Calculated properties

Crystal & Space group & Case & Functional & Remark & Result \\
\hline
As2 K3 Na2 Rb1 & P3m1, trigonal & (11-20) facet, d_slab = 13.3 Å & r²SCAN+rVV10 & - & electron affinity 2.5 eV \\
Ag1 C1 Ca2 Ni1 & P4/mmm, tetragonal & N_C, 1 in every 6 substituted & r²SCAN+SOC & - & density of states within about 0.4 eV of the Fermi level 0.380 states/eV per atom \\
TiMo2S3Se3 & Cm & sheet, 2 layers & LDA & doubtful & ionization potential 6.1 eV \\
Mg3CdSn2O8 & Imm2 & N substituting for O (next to 1 Cd, 2 Mg and 1 Sn), 1 in 16 & MACE-MPA-0 (machine-learned potential) & - & substitution energy 5.1 eV \\
monazite-type SrSeO4 & - & - & HSE06 & - & computed widest gap near the Fermi level 6.065 eV; computed gap between filled and empty levels 6.065 eV \\
Al1 Cu1 Ir1 Ti1 & F-43m, cubic & (110) facet, d_slab = 4.3 Å & HISS+SOC & - & density of states within about 0.2 eV of the Fermi level 0.669 states/eV per atom \\
HfZrAg & P4/nmm & Au substituting for Ag, 1 in 8 & r²SCAN & - & density of states within about 0.4 eV of the Fermi level 0.891 states/eV per atom \\
B1 ZrN & - & Cr_Zr, 6.25% Cr doping & GGA-PBEsol & - & density of states within about 0.4 eV of the Fermi level 0.360 states/eV per atom; spin polarisation near the Fermi level 10.03 %; largest spin moment on one atom 2.205 μB \\
B1 Pd3 & Pnma, orthorhombic & - & AM05 & - & density of states within about 0.4 eV of the Fermi level 0.401 states/eV per atom \\
Ac1 As1 O1 Zn1 & P4/nmm, tetragonal & (100) facet, d_slab = 6.2 Å & mTASK & - & ionization potential 3.1 eV \\
Au3 Sb1 Sn2 & - & (110) slab, film thickness ~13 Å, plane indexed on the ordered lattice, Ge replacing the outermost Sn atoms & HISS & - & computed band gap 0.0 eV \\
Ag1 Co1 Cu1 & C2/m, monoclinic & (110) facet, d_slab = 10.1 Å & r²SCAN & - & mean distance to the nearest neighbour 2.471 Å; distance between the film's outermost nuclei 9.531 Å; shortest distance between two atoms 2.305 Å \\
Al4 Hf1 Ni2 Y1 & Amm2, orthorhombic & - & GGA-PBEsol & - & lowest optical phonon at the zone centre (negative if imaginary) 113.2 cm⁻¹ \\
Cl4 Fe1 Li1 & I-4, tetragonal & (100) facet, d_slab = 5.6 Å & HSE06 & - & largest spin moment on one atom 3.860 μB \\
Hf1 Mn2 P2 & I4/mmm, tetragonal & (100) facet, d_slab = 7.6 Å & GGA-PBEsol & - & density of states within about 0.2 eV of the Fermi level 0.903 states/eV per atom; spin polarisation near the Fermi level -26.03 %; largest spin moment on one atom 1.830 μB \\
F3 H1 Na4 & Pm-3m, cubic & Ca_Na (next to 4 F and 2 H), 1 in every 16 substituted & r²SCAN & doubtful & net spin moment of the cell 0.009 μB; largest spin moment on one atom 0.000 μB \\